PBEsol gives LiSnPbCl5 (P1) a lattice constant a of 5.638 Å, a cell parameter along the b axis of 6.659 Å, a lattice constant c of 6.934 Å, a density of 3.800 g/cc, an avg. NN distance rNN of 2.563 Å and a mean Sn–neighbor distance (6 nearest neighbors) of 2.837 Å.

r2SCAN gives the AlFe₂(0001) surface (P3̄m1, No. 164) (5.1 Å film) a theoretical energy band gap of 0.0 eV.

r2SCAN gives ordered Cd₀.₈Zn₀.₂S₀.₈Te₀.₂ (I4̄m2, No. 119) a formation energy from the elements of -0.8 eV atom⁻¹.

PET-OMat-S (machine-learned potential) predicts that Cu on the Ge site (Cu_Ge) in Al₄Ga₃Ba₂Ge (P4̄m2, No. 115) (1 in 4) has a substitution energy of 0.1 eV.

HSE06 gives Cu₂MgO₃ (Pmmn, No. 59) a N(E) within ~0.4 eV of EF of 0.253 states/eV per atom.

r²SCAN+SOC gives a neutral Te monovacancy (V_Te) (6-fold site) in TaTe₅ (Cmcm, No. 63) (36-atom cell, Ta-rich) (remark: doubtful: it includes the strain energy of another functional's geometry) an E_f of -0.1 eV.

r2SCAN predicts that the Nb₂S(100) surface (C2/m, No. 12) (20.4 Å film) has a surface energy σ of 1.1 J/m².

r2SCAN gives ordered MgHf₀.₂₅Zr₀.₇₅Ni₂ (I4/mmm, No. 139) a theoretical energy band gap of 0.0 eV.

HSE12s predicts that cubic elpasolite InKCs₂Cl₆ has a theoretical largest Eg near the Fermi energy of 5.294 eV and a theoretical energy separation between the highest filled and lowest empty states of 5.294 eV.

r2SCAN predicts that the (10-10) surface of Sc4Rh2CuZn (R-3m) (6.6 Å film) has a work function φ of 3.4 eV.

HSE06 predicts that a neutral Te monovacancy (V_Te) (site 1 of 6) in Cd₅Mg₂STe₆ (Cm, No. 8) (28-atom cell) has a theoretical largest Eg near the Fermi energy of 1.879 eV and a theoretical energy separation between the highest filled and lowest empty states of 1.879 eV.

PBEsol predicts that neutral interstitial H (Hᵢ) in La₅GeSe₄ (I4/m, No. 87) (30-atom cell, from the pure elements) has an E_f of 0.0 eV.

r2SCAN gives ScTi2Al4 (I4/mmm) a N(E) within ~0.4 eV of EF of 0.825 states/eV per atom.

LDA predicts that Bi substituting for As (6-fold site) in Zn4As2Se (Cmcm) (1 in 8) (remark: doubtful: it includes the strain energy of another functional's geometry) has a substitution energy of 1.0 eV.

r2SCAN gives Rh8Ni6SnGe (Cmmm) (remark: doubtful) a K0 of 220 GPa.

HSE06 gives vanadium on the Mo site (next to 6 Mo and 2 Nb) in Mo₈W₃Nb (Cmmm, No. 65) (4.17% V) (remark: doubtful) a N(E) within ~0.4 eV of EF of 0.390 states/eV per atom.